Simulation summary

In2I6 sublimation, molecular crystal, SG P21/c, 2 f.u./primitive cell, hypothetical packing modeled on the Ga analog | r2SCAN+rVV10//rev-vdW-DF2 (remark: the same calculation in rev-vdW-DF2 missed its lab check on differences between like compounds; the real compound may be bridged, and far less volatile) | ΔE_sub (static, no vibrations) 125.3 kJ mol⁻¹ | ΔH_subl at T = 298 K 120.3 kJ mol⁻¹
a-Al2O3 with a surface OH coverage of 7.2 per nm², reaction [C6H5O]* + MoO2Cl2 → Cl* + [C6H5O]MoO2Cl at a full inhibitor layer of phenol (bound by phenol + OH* → C6H5O* + H2O; 3.6 per nm²), less one molecule per cell,, surface cell area 1.11 nm², p = 10 Pa | transition-state theory on HSE06-D3(BJ)//r2SCAN+rVV10 (remark: not checked against measurements; from a constrained structure, not a true saddle; one patch of a glass that a learned potential made; the slab has a lower form; the top may be a constrained point on the way into the layer; with estimated vibrations) | log10 of the rate constant from the adsorbed state in s⁻¹ at 400 °C 5.5
O vacancy close to the Si(110)/SiO2 interface, 2-coordinated site (all Si) in amorphous SiO2, 4.7 Å away from interface 2 | HSE06 (remark: one site in one model) | total spin magnetisation in charge state +2 0.00 μB | R_min(Si-Si) across the vacancy (charge +2) 5.54 Å
4H-silicon carbide, O_{C}–O_{C} complex, 4H polytype, charge -1, spin 1/2, on the hexagonal site of C and the hexagonal site of C, about C1 symmetry, nucleus: C with 4 Si at 1.86 to 1.94 Å, 4.68 Å from the atom with the most spin | HSE06 | isotropic HFCC for ¹³C 31.4 MHz | axial component b of the carbon-13 hyperfine tensor (A∥ = a + 2b) 2.16 MHz | atomic spin population (Voronoi partitioning) 0.025 electrons | Ns↑ − Ns↓ in the atom's PAW sphere 0.005 electrons | atomic p spin population ρp (PAW sphere) 0.011 electrons